Simulation summary

When Fe₃Pt in Immm, #71 is calculated with DFT-PBEsol, the minimum optical phonon frequency ω_min at the Γ point (imaginary modes negative) is 108.0 1/cm.

We ran MS-PBEl on ScPt5Sb in P4/mmm and found that its mean density of states in a window of roughly ±0.2 eV centred on E_F is 0.173 states/eV per atom.

We ran WC on TaNb₃Pt₄Si₄ in Pm, #6 and found that its mean density of states in a window of roughly ±0.4 eV centred on E_F is 0.560 states/eV per atom.

When CoNi₅ in P2/m, #10 (+1.5% biaxial strain in (100), no Poisson relaxation) is calculated with SevenNet-l3i5 (machine-learned potential), the E_strain is 7.881 meV per atom and the mean in-plane stress σ_∥ (positive = tensile) is 7.556 GPa.

When UPd₅Al₂ in I4/mmm, #139 (under biaxial strain of +2.25% in the (110) plane) is calculated with DFT-r2SCAN, the total magnetic moment per atom is 0.31 Bohr magnetons per atom.

When Y₅Ti₃N₈ in R3̄m, #166 is calculated with DFT-r2SCAN, the volume is 12.4 A^3/atom.

We ran r²SCAN+D3(BJ) on NOCl in Pnma, #62 and found that its formation energy per atom is -0.06 eV atom⁻¹.

We ran DFT (LDA) on Ta4CoNi3Si4 in Pmm2 and found that its calculated band-gap energy is 0.00 eV.